{"compound": "InAl2BN4", "space_group": "P-42m", "system": "+3.6% uniaxial strain along [001], other dimensions held", "method": "HSE06 hybrid DFT", "theoretical electronic band gap [eV]": 3.25}